crystal & system & method & remark & core-level Cl 2p3/2 binding-energy shift (relative to Cl bonded to Ta in gaseous TaCl5, a mean over 5 such atoms) [eV] & initial-state part of the Cl 2p3/2 shift (relative to Cl bonded to Ta in gaseous TaCl5, a mean over 5 such atoms) [eV] & final-state (screening) part of the Cl 2p3/2 shift (relative to Cl bonded to Ta in gaseous TaCl5, a mean over 5 such atoms) [eV] \\
\hline
amorphous SiO2 with 4.1 OH per nm² & Cl atom (bonded to Ta; Cl-Ta 2.26 Å) of intact adsorbed TaCl5, coverage 0.69 per nm² & r2SCAN ΔSCF on r2SCAN+rVV10 geometries & not checked against measurements; one small patch, and a learned potential made the glass; the surface is metastable, as it has a lower form & -0.91 & -0.29 & -0.62 \\